HSE06 ΔSCF on r2SCAN geometries run on GaN, P(N)–Be(i) center, charge +2, atom: P with 4 Ga at 2.20 to 2.23 Å, part of the defect (remark: such values missed their lab check, which had only other elements) finished: core-level P 2p binding-energy shift (relative to P on Ga's site at charge +2) = -5.45 eV
PBEsol ΔSCF on r2SCAN geometries run on InP, Y(In), charge 0, atom: P with 3 In at 2.55 Å and 1 Y at 2.68 Å, 2.7 Å from the defect (remark: such values missed their lab check, which had only other elements; one k-point can split like atoms by about 0.3 eV) finished: core-level P 2p binding-energy shift (relative to the perfect crystal) = -0.32 eV
HSE06 ΔSCF on r2SCAN geometries run on 4H-SiC (#186), Al(Si)–P(C) center, 4H polytype, charge 0, on the C site with 4 Si at 1.89 Å and the Si site with 4 C at 1.88 to 1.89 Å, atom: P with 3 Si at 2.13 Å and 1 Al at 2.23 Å, part of the defect (remark: such values missed their lab check, which had only other elements) finished: core-level P 2p binding-energy shift (relative to P on Si's site at charge +1) = -3.98 eV